Simulation summary

non-crystalline In2O3, In atom (bonded to 5 O; to 6 O without the defect; 3.99 Å from the defect) at an O vacancy (charge +2; the missing O was bonded to 3 In; nearest metals In at 2.1 Å, In at 2.5 Å, In at 3.3 Å, In at 3.4 Å and In at 3.5 Å) by r2SCAN meta-GGA (remark: not checked against measurements; a learned potential made the glass; includes a lasting rearrangement of the glass; without the cell's charged background, about 0.2 eV higher per unit of positive charge; with the core hole its sign may differ) -> initial-state indium 1s core-electron binding energy minus its mean value in the film without defects -0.09 eV, change in the atom's initial-state In 1s binding energy on introducing the defect 0.08 eV
Si (space group Fd-3m), B on Si's site at the extrinsic stacking fault on (111), charge 0, with its carrier, as in a heavily doped crystal by r2SCAN (VASP) -> net atomic charge of B from Bader analysis, site nearest the fault plane -1.2 e, d_min(B–Si) at the site closest to the fault plane 2.075 angstrom, off-center displacement of B at the site closest to the fault plane 0.01 angstrom, boron Bader net charge away from the fault (bulk-like site) -1.2 e, distance from B to its nearest Si neighbor in the bulk-like region far from the fault 2.078 angstrom, B off-site displacement (far from the fault plane) 0.00 angstrom
amorphous Al2O3 with 7.2 OH per nm², reaction O-H* + MoCl5 → O-MoCl4* + HCl at a full inhibitor layer of ethanethiol (bound by EtSH + OH* → C2H5S* + H2O; 4.5 per nm²), 1.11 nm² cell by optB88-vdW//r2SCAN+rVV10 (remark: not checked against measurements; one patch of a glass that a learned potential made; the slab has a lower form) -> reaction energy before product desorption, relative to the separated reactants -0.77 eV, ΔE, separated reactants → separated products -0.46 eV
layered hexagonal (held flat) GaN with B on 4.17% of the cation sites, clamped to the wurtzite phase's (0001) plane at +1% biaxial strain, one quasi-random Ga46B2N48 cell by r2SCAN+rVV10 -> effective coordination of Ga atoms 3.2, mean bond length at Ga sites 1.869 angstrom, effective coordination of B atoms 3.0, mean bond length at B sites 1.495 angstrom, effective coordination of N atoms 2.9, mean bond length at N sites 1.823 angstrom
interstitial Ru in amorphous Al2SiO5, charge +1, Fermi level at mid-gap, mean over cells' lowest sites by PBEsol on r2SCAN geometries (remark: not checked against measurements; a learned potential made the glass) -> solution energy relative to bulk Ru 4.70 eV, solution energy referenced to the isolated Ru atom -3.06 eV
tetragonal (P42/nmc) ZrO2 with Ba on 3.12% of the cation sites and Nb on 6.25% of the cation sites, stress-free, one quasi-random Zr29Nb2BaO64 cell by r2SCAN+rVV10 (remark: the tetragonal cell is distorted, and is tetragonal only on average; the cell is held, and may deform if free) -> effective polar phonon frequency ω_eff 216 cm⁻¹
non-crystalline Ga2O3, Ga atom (bonded to 5 O; 3.27 Å from the defect) at an O vacancy (charge +2; the missing O was bonded to 3 Ga; nearest metals Ga at 2.2 Å, Ga at 2.3 Å, Ga at 2.7 Å, Ga at 3.3 Å and Ga at 3.8 Å) by r2SCAN meta-GGA (remark: not checked against measurements; a learned potential made the glass; without the cell's charged background, about 0.2 eV higher per unit of positive charge; with the core hole its sign may differ) -> initial-state gallium 1s core-electron binding energy minus its mean value in the film without defects -0.05 eV, change in the atom's initial-state Ga 1s binding energy on introducing the defect 0.15 eV
bcc Mo Σ5 (310)[001] symmetrical tilt grain boundary containing W, substituting for Mo, 3.19 solute atoms per nm² by r2SCAN + Landauer transport (remark: this method missed its lab check on pure metals' clean boundaries; the solute hardly binds there; the solute's site lies off the boundary plane; may not be converged) -> added area-specific resistance vs. the undoped boundary 0.015 fΩ m², area-specific resistance 0.683 fΩ m², average electron reflection coefficient 45.6 %, G/A (Landauer) 0.6677 ×10¹⁵ S/m²
AlAg2Li (space group Fm-3m), averaged over orientations, single crystal with fully diffuse surfaces by RPBE + a Boltzmann size-effect model (remark: not checked against measurements; its bulk resistivity comes from a calculation that missed its lab check) -> 295 K resistivity of a square nanowire, 5 nm × 5 nm cross-section 22.9 uOhm cm, 295 K resistivity of a square nanowire, 10 nm × 10 nm cross-section 14.1 uOhm cm, 295 K resistivity of a square nanowire, 20 nm × 20 nm cross-section 9.60 uOhm cm, 295 K resistivity of a square nanowire, 50 nm × 50 nm cross-section 6.92 uOhm cm
an interstitial O2 molecule in amorphous In-Ga-Zn oxide (In:Ga:Zn = 2:1:1), at a site beside a void where it rests at charge 0 as a triplet O2 molecule, with O bonded to no metal, and O bonded to Zn at 2.38 Å, In at 2.63 Å by DD-PBE0 (remark: a learned potential made the glass; not checked against measurements, and a related check on crystals missed; one site in one model) -> (0/2−) CTL below the CBM 1.07 eV, (0/−) CTL below the CBM 0.94 eV, (−/2−) CTL below the CBM 1.21 eV
amorphous HfO2 with 6.7 OH per 100 Å² of surface, reaction O-[C4H12NSi]* + HfCp2Me2 → O-Hf(C5H5)2Me* + [C4H12NSi]Me (HfCp2Me2 = bis(cyclopentadienyl)dimethylhafnium) at a full inhibitor layer of bis(dimethylamino)dimethylsilane (bound by SiMe2(NMe2)2 + H* → SiC4H12N* + C2H7N; 1.7 per nm²), less one molecule per cell,, 1.19 nm² cell by r2SCAN+rVV10 (remark: an unconfirmed saddle; one patch of a glass that a learned potential made; other bonds change too) -> TS bond length of the reacting Si–C pair 2.34 angstrom, TS bond length of the reacting Hf–O pair 2.46 angstrom, TS bond length of the reacting Si–O pair 1.72 angstrom, TS bond length of the reacting Hf–C pair 2.41 angstrom
β-Si3N4, P_Si-V_Si complex, in its lowest form at each charge by HSE06 hybrid DFT (remark: not checked against measurements) -> ΔV_rel (q = -3, EF = EV) 3.3 Å3, relaxation volume in charge state -3 with the Fermi level at the conduction band minimum -3.4 Å3, biaxial strain coefficient of the formation energy ((001) plane, tensile strain positive) in charge state -3, Fermi energy at the valence-band maximum -74 meV/%, lowest slope of formation energy vs. tensile strain among defect orientations, uniaxial stress along [100], charge -3, Fermi level at the valence band maximum -134 meV/%, max ∂E_form/∂ε for [100] uniaxial stress, tension positive, maximum taken over orientations, charge state q = -3, εF = VBM 100 meV/%
atomic hydrogen adsorbed on the Al–Rh-terminated (110) surface of RhAl, the most weakly bound atom of an adsorbed layer of 10.6 H atoms/nm² (8 per cell), with the others left on the surface, most stable site by rev-vdW-DF2 -> signed vertical distance of H above the clean slab's top atoms 1.18 angstrom, distance from the hydrogen atom to its nearest rhodium neighbor 1.64 angstrom, distance between H and its nearest H neighbour in the adsorbed layer 2.09 angstrom, net Bader charge of H -0.26 e
amorphous InGaZnO4 with an O vacancy, mean over sites by r2SCAN meta-GGA (remark: a learned potential made the glass; not checked against measurements; the RPA puts such levels lower in energy; some of its traps are shallow in r2SCAN, and may ionise in a larger cell) -> (2+/0) CTL below the CBM -0.33 eV, (+2/0) charge transition level below the conduction band minimum, after any downhill hop in each charge state -0.45 eV, +2/0 transition level below the conduction band, with both charges kept at one site -0.19 eV
a single Co adatom on Co(10-10) by RPBE -> d_min(adatom–Co) at the lowest-energy adsorption site 2.31 angstrom, adsorption height at the most stable site, measured from the clean surface's topmost atom 1.28 angstrom, atoms-in-molecules (AIM) charge at the lowest-energy site 0.05 e, unsigned Hirshfeld spin moment of the adatom in its ground-state adsorption site 2.14 μ_B
gas-phase reaction InMe2(Me-amd) → InMe2 + Me-amd, Me-amd: N,N'-dimethylacetamidinato by a collision-limit estimate on PBE0-D3(BJ) (remark: not checked against measurements) -> log₁₀ of the upper-bound high-pressure-limit rate coefficient in s⁻¹ at 200 °C -17.4, log₁₀ of the upper-bound high-pressure-limit rate coefficient in s⁻¹ at 300 °C -10.9, log₁₀ of the upper-bound high-pressure-limit rate coefficient in s⁻¹ at 400 °C -6.3
gas-phase formation of the bare Pt⁺ ion via e⁻ + Pt(OH) → Pt⁺ + OH + 2e⁻ by B2GP-PLYP-D3(BJ)//ωB97X-D3(BJ) (remark: not checked against measurements) -> thermochemical threshold at 0 K 11.91 eV
H-doped SnO2 (P42/mnm, 1.56% of O sites substituted, 8.6×10²⁰ cm⁻³), periodic array of neutral dopants, at the undoped r2SCAN lattice, no spin-orbit coupling by r2SCAN meta-GGA (remark: the same calculation in HSE06 missed its lab check; the Fermi level is uncertain) -> EF relative to the VB edge 2.909 eV, upward shift of the absorption onset energy 1.286 eV
Si-Si cleavage by F⁻(aq) in SiGe modeled as the SiH(GeH3)(SiH3)-SiH3 cluster, 3 further explicit waters, etchant at 1 mol/L, associative path by ωB97M-V/SMD//B3LYP-D4 (remark: this method missed its lab check) -> electronic energy change on forming the reactant complex from the isolated reactants -22.2 kJ/mol, relative electronic energy of TS1 (Si–F bond forming, separated reactants = 0) -10.5 kJ/mol, first-intermediate (adduct) electronic energy relative to the free reactants -16.3 kJ/mol, electronic energy of the second intermediate (bond cleaved, new group on the central atom) relative to the separated reactants 39.5 kJ/mol, electronic energy of the third transition state relative to the separated reactants (Si-O forms and H transfer) 57.3 kJ/mol, electronic energy of the post-reactive complex measured from the reactants at infinite separation -82.8 kJ/mol
CH2CC* → CH2* + C2* on TaN(10-11) (ε phase, N-term.) by r2SCAN+rVV10//rev-vdW-DF2 (remark: not checked against measurements) -> reaction energy relative to isolated adsorbed species, without coadsorbate interactions -0.10 eV
Co substituting for Ni at the (110) twin boundary in MnP-type NiSi, one solute atom per 0.68 nm² by DFT (PBEsol) (remark: not checked against measurements; the fracture surfaces are metastable) -> Rice-Wang change in work of separation per solute atom, solute at its most stable site on either fracture surface (negative if embrittling) 0.09 eV
Ru_Mo point defect in suspended monolayer 2H-MoS2 by r2SCAN+rVV10 -> stable charge state at midgap Fermi level 0.00 e
HfN (space group Fm-3m), Co diffusion via vacancies, on N's site, paired with a vacancy of N by r2SCAN meta-GGA (remark: not checked against measurements) -> solute–vacancy binding energy (positive = attractive) 0.04 eV
the Si adatom on Si-terminated W5Si3-type W5Si3(101), top atoms shifted to the lowest form found in the cut's own cell by RPBE (remark: not checked against measurements; a lower form of the defect may exist; uses lower magnetic states in which it wasn't relaxed) -> effective energy of formation at 300 °C with respect to the bulk stoichiometric crystal 0.33 eV
clean (110) surface of tungsten, reaction HfCl4 → HfCl3* + Cl* at a full inhibitor layer of iodoethane (bound by EtI → C2H4* + I* + ½ H2; 2.7 per nm²), 1.48 nm² cell by optB88-vdW//r2SCAN+rVV10 (remark: not checked against measurements; the inhibitors move aside, over an unknown barrier) -> reaction energy before product desorption, relative to the separated reactants -0.35 eV
zinc-blende InP, Bi_In by HSE06 hybrid DFT (remark: a further charge may be stable) -> most positive thermodynamically stable charge state 2 e, lower end of the stable charge-state range 0.00 e
wurtzite AlN (space group P63mc), W on Al's site, charge +3 by r2SCAN meta-GGA -> minimum principal value of the onsite force-constant tensor Φii of the tungsten atom 44.0 eV/Å², middle eigenvalue of the on-site force-constant matrix of W 53.4 eV/Å², on-site IFC of W (stiffest axis) 53.4 eV/Å²
stack of amorphous SiO2 between Mo(110) electrodes with 1.8 extra O atoms/nm², interface 2 by r2SCAN meta-GGA (remark: one small model of the interface; the same calculation in HSE06 failed its lab check on electron barriers) -> hole Schottky barrier height at the metal/oxide interface 3.80 eV
ZnO (P63mc) with Ga on 6.25% of the Zn sites (2.6×10²¹ cm⁻³), periodic array of neutral dopants, at the undoped r2SCAN lattice, no spin-orbit coupling by r2SCAN meta-GGA (remark: not checked against measurements) -> doping-induced shift of the lowest VBM-derived level -0.589 eV, spectral weight carried by the lowest component of the split valence band maximum 9 %, dopant-induced energy shift of the second-lowest-lying state split from the valence-band edge -0.036 eV, Bloch spectral weight of the second level of the split VBM in order of increasing energy 80 %
the gas-phase ligand exchange AlF3 + SiCl4 → AlClF2 + SiCl3F by PW6B95-D3(BJ)//ωB97X-D3(BJ) (remark: not checked against measurements) -> ΔH‡ (298 K, singlet path, vs. separated reactants) -0.2 kJ/mol
gas-phase reaction Nb(SiMe3)F4 → NbF4 + SiMe3 by PBE0-D3(BJ) (remark: not checked against measurements) -> BDE_298 188.3 kJ/mol, reaction entropy at a temperature of 298 K and a pressure of 1 bar 171 J/(mol K)
wurtzite GaN, Fe_Ga-N_i complex, charge -1, Cs symmetry, local vibrational mode: the 3rd highest of 3, in a phonon gap by HSE06 at r2SCAN's lattice (remark: its lab check passed, but had no case like this) -> wave number within the harmonic approximation 471 cm⁻¹